Formula  Space group  Functional  Result  experiment
triclinic Mn<sub>2</sub>ScMoO<sub>6</sub>  P1, #1  r2SCAN+U  total magnetic moment per atom 0.00 μB/atom  -
hexagonal PbZrF<sub>6</sub>  P-6, #174  DFT-HSE06  computed lowest direct bandgap 6.16 eV; ρ<sub>calc</sub> 5.74 g/cm³; energy above the lowest-energy combination of other phases 90 meV per atom  PbZrF6 (Cmme): density = 5.9 g/cm³
Fe2O(PO4)  I41md  r2SCAN+U  max. AM spin splitting 0.56 eV; average AM spin splitting 0.204 eV; energy of the lowest non-altermagnetic order relative to the lowest altermagnetic order 25.8 meV per magnetic atom  -
hexagonal Cs<sub>2</sub>PtH<sub>2</sub>  P6<sub>3</sub>/mmc, #194  HSEsol  total magnetic moment per atom 0.00 μB/atom  -
cubic RbMnCrF<sub>6</sub>  F-43m, #216  r2SCAN+U  maximum local magnetic moment 4.26 Bohr magnetons; μ_0M_s 0.70 T; energy of the lowest non-ferromagnetic order relative to the ferromagnetic state 8.3 meV per magnetic atom  -
cubic Ti<sub>3</sub>AlC  Pm-3m, #221  DFT-PBE  total magnetic moment per atom 0.00 μB/atom  -
AcAuSn  P63mc  r2SCAN+rVV10  shear elastic modulus 36.4 GPa; elastic modulus 93.6 GPa  -
tetragonal Na<sub>2</sub>YAuO<sub>3</sub>  P4/mmm, #123  r2SCAN+rVV10  total magnetic moment per atom 0.00 μB/atom  -
cubic BaHfF<sub>6</sub>  Fm-3m, #225  DFT-HSE06  computed lowest direct bandgap 9.11 eV  -
tetragonal KCdSb  P4/nmm, #129  DFT-HSE06  computed lowest direct bandgap 0.34 eV  -
orthorhombic Ca<sub>2</sub>FeN<sub>2</sub>  Ibam, #72  DFT-r2SCAN  maximum local magnetic moment 3.07 Bohr magnetons; μ_0M_s 0.00 T; energy of the lowest non-ferromagnetic order relative to the ferromagnetic state -7 meV per magnetic atom  -
tetragonal CaPb<sub>2</sub>F<sub>6</sub>  I4/mmm, #139  DFT-r2SCAN  computed E<sub>gap</sub> 4.95 eV  -
tetragonal CsCd<sub>2</sub>PBr<sub>2</sub>  P-4m2, #115  DFT-r2SCAN  ρ<sub>calc</sub> 4.63 g/cm³; energy above the lowest-energy combination of other phases 18 meV per atom; cohesive energy per atom 2.49 eV per atom  -
triclinic Ba<sub>2</sub>LuF<sub>7</sub>  P-1, #2  DD-r2SCANH with spin-orbit coupling  difference between the lowest direct and fundamental band gaps (E<sub>dir</sub> − E<sub>g</sub>) in DD-r2SCANH 0.00 eV  -
monoclinic Cs<sub>2</sub>Fe(SO<sub>4</sub>)<sub>2</sub>  C2/m, #12  DFT-r2SCAN  volume 17.9 Å³/atom  -
Hf2Ni2Sn  Pmn21  DFT-r2SCAN  total magnetic moment per atom 0.00 μB/atom  -
orthorhombic Ti<sub>3</sub>SiC<sub>4</sub>  Immm, #71  DFT-r2SCAN  ρ<sub>calc</sub> 4.76 g/cm³; cohesive energy per atom 6.51 eV per atom; density of states at the Fermi level 0.36 per eV per atom  -
trigonal HfBBi  P-3m1, #164  the learned potential PET-MAD, at its own relaxed structure and not DFT's  relaxed volume (MLIP only) 19.48 Å³/atom; formation energy of the structure optimised solely with a machine-learnt potential -0.606 eV per atom; MLIP E<sub>hull</sub> (MLIP-relaxed structure) 26 meV per atom  -
NaBe2(BO3)Cl2  R32  r2SCAN+rVV10  total magnetic moment per atom 0.00 μB/atom  -
trigonal Rb<sub>2</sub>NaCrI<sub>6</sub>  P-3m1, #164  DFT-r2SCAN  volume 43.0 Å³/atom  -
BaH3BO4  P-1  r2SCAN+rVV10  bulk elastic modulus 59 GPa  -
La2ScGaO6  R-3  DFT-r2SCAN  total magnetic moment per atom 0.00 μB/atom  -
cubic Lu<sub>2</sub>NiSn  Fm-3m, #225  DFT-r2SCAN  total magnetic moment per atom 0.00 μB/atom  -
BaMg2Sn2  P4/nmm  DFT-PBE  volume 29.7 Å³/atom  -
monoclinic RbAg<sub>3</sub>Se<sub>2</sub>  C2/m, #12  DFT-PBE  computed E<sub>gap</sub> 0.00 eV  -
cubic ZrP  Fm-3m, #225  DFT-r2SCAN  shear elastic modulus 84 GPa; elastic modulus 210 GPa  -
NaMnGe  P4/nmm  DFT-r2SCAN  formation enthalpy -0.18 eV per atom  -
cubic Pd<sub>6</sub>BeTl<sub>2</sub>  Fm-3m, #225  DFT-r2SCAN  computed E<sub>gap</sub> 0.00 eV  -
hexagonal Y<sub>3</sub>Ni<sub>2</sub>CuGa<sub>3</sub>  P-62m, #189  DFT-r2SCAN  formation enthalpy -0.59 eV per atom  -
triclinic Fe<sub>7</sub>O<sub>10</sub>  P-1, #2  r2SCAN+U  volume 10.4 Å³/atom  -
V3O7  P63/m  DFT-r2SCAN  shear elastic modulus 16 GPa; elastic modulus 42 GPa  -
CdScZrF9  P3m1  DFT-r2SCAN  ρ<sub>calc</sub> 3.20 g/cm³; energy above the lowest-energy combination of other phases 43 meV per atom; cohesive energy per atom 5.24 eV per atom  -